First-principles data

w-GaN:Sc with Sc at 41.7% of cation sites, (0001) film, in-plane biaxial strain 0%, a single quasi-random Ga28Sc20N48 configuration by r2SCAN (remark: the same calculation in r2SCAN+rVV10 missed its lab check) -> optical dielectric constant normal to the c-axis 5.80, ion-clamped dielectric constant parallel to c 5.99
HfO2 (polar orthorhombic Pca2₁) doped with Mg on 3.12% of the cation sublattice and charge-balanced by vacancies on 1.56% of O sites, (111) thin film, in-plane biaxial strain 0%, one Hf31MgO63 quasirandom supercell, homogeneous ferroelectric switching with the path passing through the tetragonal polymorph by HSE06 on r²SCAN+rVV10 geometries (remark: the tetragonal structure is distorted) -> computed bandgap energy (at the transition state) 5.9 eV
gaseous Y(EtCp), name: (ethylcyclopentadienyl)yttrium by binary-encounter-Bethe (BEB) theory on Hartree-Fock orbitals with an ωB97M-V threshold (remark: not checked against measurements; Hartree-Fock's electronic state may differ from DFT's; a ground state's spin is unsure) -> total ionisation cross section σ_ion for 8 eV electrons 2.74 Å², total ionisation cross section σ_ion for 10 eV electrons 4.57 Å², total ionisation cross section σ_ion for 12 eV electrons 6.34 Å², total ionisation cross section σ_ion for 15 eV electrons 8.50 Å², total ionisation cross section σ_ion for 20 eV electrons 12.4 Å², total ionisation cross section σ_ion for 30 eV electrons 17.6 Å²
W_3 cluster on H-terminated 4H-SiC(0001) (one H per top-layer Si atom), minimum-energy geometry found, adsorbate–surface reaction allowed by rev-vdW-DF2 (remark: the same calculation in r2SCAN+rVV10 missed its lab check; it reacts with the surface, and a lower structure may well be missing) -> island binding energy per atom with respect to well-separated adatoms (> 0 if bound) 2.14 eV, E/atom above the bulk metal 3.26 eV, Eb/n relative to isolated gas-phase atoms (positive = bound) 5.47 eV
oxidative addition reaction Pt(CH3)2(CO)2 + HCl → PtH(CH3)2Cl(CO)2 in the gas phase by ωB97X-D3(BJ) -> entropy of activation at 298 K and 1 bar (singlet pathway, from separated reactants) -145.8 J/(mol K), vibrational zero-point component of Δ‡H on the singlet PES referenced to the separated reactants 2.5 kJ mol⁻¹
non-crystalline In–Ga–Zn oxide with [In]:[Ga]:[Zn] = 5:1:6, O atom (bonded to 2 In and 2 Zn; 3.17 Å from the defect) at an O vacancy holding one H (charge +1; as H on metal; the missing O was bonded to 2 In and 2 Zn; nearest metals Zn at 2.2 Å, In at 2.2 Å, Zn at 2.6 Å, Zn at 2.6 Å and In at 2.7 Å) by r2SCAN (remark: not checked against measurements; a learned potential made the glass; without the cell's charged background, about 0.2 eV higher per unit of positive charge; with the core hole its sign may differ) -> initial-state O 1s binding energy relative to the average for oxygen in the defect-free film 0.34 eV, initial-state O 1s core-level shift (CLS) from the same atom's binding energy in the pristine structure 0.13 eV
gaseous SbF⁺, doublet, cation of: antimony monofluoride by ωB97X-D3(BJ) -> zero-point energy EZP 0.046 eV, harmonic wavenumber (ωe) 735 cm⁻¹
alpha-quartz SiO2 in P3221, As on Si's site next to interstitial O, charge 0, spin 1/2, about C1 symmetry, nucleus: As with 5 O at 1.71 to 1.78 Å, part of the defect, 1.72 Å from the atom with the most spin by PBEsol on HSE06 geometries -> quadrupole coupling constant e²qQ/h of ⁷⁵As -55.2 MHz, spin-up minus spin-down electron count in the atom's Voronoi cell -0.019 electrons
non-crystalline In–Ga–Zn oxide with [In]:[Ga]:[Zn] = 1:1:2, In atom (bonded to 6 O; 3.76 Å from the defect) at interstitial H (charge +1; as a hydroxyl; nearest metals Ga at 2.4 Å, Zn at 2.5 Å, Zn at 2.6 Å, Zn at 2.8 Å and Ga at 2.9 Å) by HSE06 on r²SCAN geometries (remark: such values missed their lab check, which had only other elements; a learned potential made the glass) -> ¹¹⁵In nuclear quadrupole coupling constant (C_Q) 172 MHz
cluster of 6 Au atoms on the clean Ti termination of TiN(111), lowest-energy structure found, unreacted with the surface by PBEsol (remark: the same calculation in r2SCAN+rVV10 missed its lab check; a larger cell may hold a lower, longer shape; the program warned about an electronic state; the slab's magnetism may be an artefact) -> island binding energy per atom with respect to well-separated adatoms (> 0 if bound) 0.10 eV
N + Xe system (two neutral atoms in free space), lowest state found, head-on (180° c.m. scattering), c.m. energies by scalar-relativistic LDA (remark: not checked against measurements) -> r_min(E = 1 eV) 2.039 Å, r_min(E = 3 eV) 1.640 Å, r_min(E = 10 eV) 1.399 Å, r_min(E = 30 eV) 1.180 Å, r_min(E = 100 eV) 0.926 Å, r_min(E = 300 eV) 0.679 Å
amorphous Ga-Zn-O with Ga:Zn = 1:5, O atom (bonded to 1 Ga and 3 Zn at 1.85 to 2.09 Å), defect-free, melt-quenched sample 1 by r2SCAN (remark: such values missed their lab check; a learned potential made the glass) -> electric quadrupole coupling constant C_Q of the O-17 nucleus 1.48 MHz, EFG asymmetry parameter η 0.48
P42/nmc tetragonal ZrO2, Sc on 6.25% of cation sites, compensating O vacancies on 1.56% of O sites, polar-phase (111) in-plane lattice, ε∥ = 0%, this phase in its lowest-energy epitaxial orientation, single quasirandom Zr30Sc2O63 supercell by LDA (remark: the same calculation in r2SCAN+rVV10 missed its lab check) -> orientationally averaged static dielectric constant, clamped cell 38.7, out-of-plane static dielectric constant (constant strain, fourfold axis ~55° from the surface normal) 37.1, smallest principal component of the clamped static dielectric tensor 21.2, middle principal static relative permittivity at fixed strain 47.1, largest eigenvalue of the static dielectric tensor at fixed strain 47.9
CCHCHCCHC* → CCHCHC* + CHC* on Co(0001) by rev-vdW-DF2 (remark: not checked against measurements) -> energy change of the surface reaction, each species adsorbed on its own 0.03 eV
amorphous In-Zn-O with In:Zn = 5:1, O atom (bonded to 4 In; 3.80 Å from the defect) at an O vacancy holding one H (charge +1; as H on metal; the missing O was bonded to 4 In; nearest metals In at 2.2 Å, In at 2.3 Å, In at 2.5 Å, In at 2.7 Å and Zn at 2.9 Å) by r2SCAN (remark: not checked against measurements; a learned potential made the glass; without the cell's charged background, about 0.2 eV higher per unit of positive charge; with the core hole its sign may differ) -> initial-state O 1s binding energy relative to the average for oxygen in the defect-free film 0.17 eV, initial-state O 1s core-level shift (CLS) from the same atom's binding energy in the pristine structure -0.03 eV
unsupported 4-cation-layer (001) slab cleaved from ferroelectric o-ZrO2 (Pca21), uncapped clean surfaces, c-axis polar, sides named for the polarization inherited from the bulk on cutting by LDA on r²SCAN+rVV10 geometries (remark: not checked against measurements; the film left that phase as it relaxed, and what it became depends on the search) -> slab energy in excess of the bulk crystal divided by the total area of both surfaces 1.719 J m⁻², energy difference E − Em (m: bulk monoclinic P21/c phase) 756.0 meV per cation, E_vac(P+ face) − E_vac(P− face) 0.00 eV
a-HfO2/a-Al2O3 interface with a nearby oxygen vacancy, z = 1.0 Å into a-Al2O3 (z = 0 at interface 2), bonding neighbors: 2 Al, 1 Hf by r2SCAN (remark: one site in one model; not converged with the cell's size; a lower structure may be missing; the same calculation in HSE06 missed its lab check) -> thermodynamic charge-state transition energy (+2/0) measured from the valence band top of amorphous HfO2 3.02 eV
reaction Al(CH3)3* → Al(CH3)2* + CH3* on Al/Ni-terminated NiAl(110) precovered with 0.6 iPr-amd per nm², 1.64 nm² cell, iPr-amd: N,N'-diisopropylacetamidinate by r²SCAN+rVV10//rev-vdW-DF2 (remark: the same calculation in rev-vdW-DF2 missed its lab check on clean surfaces' barriers) -> ETS − EIS, with the adsorbed reactant as initial state 0.07 eV, apparent activation barrier, referenced to the gas-phase reactant -1.04 eV
gaseous n-C6H14, name: hexane by binary-encounter-Bethe (BEB) theory on Hartree-Fock orbitals with an ωB97M-V threshold (remark: not checked against measurements) -> Maxwell-averaged electron ionisation rate coefficient ⟨σv⟩ at Te = 2 eV 1.9e-16 m³/s, Maxwell-averaged electron ionisation rate coefficient ⟨σv⟩ at Te = 3 eV 2.1e-15 m³/s, Maxwell-averaged electron ionisation rate coefficient ⟨σv⟩ at Te = 5 eV 1.7e-14 m³/s, Maxwell-averaged electron ionisation rate coefficient ⟨σv⟩ at Te = 10 eV 1e-13 m³/s
titanium diboride (TiB2) in No. 191, O diffusing interstitially by PBEsol on rescaled r²SCAN geometries (remark: not checked against measurements) -> migration energy Em within the (001) plane excluding ZPE 0.76 eV, energy barrier to diffusion parallel to the (001) plane with zero-point vibrational energy from r2SCAN 0.73 eV
alpha-aluminum(III) oxide, interstitial Ru atom (Ru(i)), net spin moment: 0 μB for charge +2, 1 μB for charge +1 by HISS (remark: such values missed their lab check) -> emission FWHM at 0 K for electron capture in charge state +2 0.83 eV, luminescence band width at 0 K for capture of a hole by the defect with charge +1 0.85 eV
clean (001)-oriented C54 TiSi2 surface, Cl atom (bonded to Hf, and to Ti of the surface; one of 3 alike) of intact adsorbed HfCl4, θ = 0.64 nm⁻² by r²SCAN ΔSCF on r²SCAN+rVV10 geometries (remark: its lab check passed, but had no case like this; the thin slab distorts; the surface is metastable, as it has a lower form; partly dissociated, with a bond stretched by over 18%) -> Cl 2p3/2 binding energy (referenced to the Fermi level, calibrated to one measured line) 199.08 eV
the gas-phase dissociative ionization e⁻ + SnFCl3 → SnCl3 + F⁺ + 2 e⁻ by r²SCAN-D4//ωB97X-D3(BJ) (remark: not checked against measurements) -> thermochemical reaction threshold ΔE(0 K) 22.05 eV
polar dissociation of an isolated MnI(CO) molecule to MnI⁻ and CO⁺ by electron impact by B2GP-PLYP-D3(BJ)//ωB97X-D3(BJ) (remark: not checked against measurements; spin-contaminated) -> thermochemical reaction threshold ΔE(0 K) 12.78 eV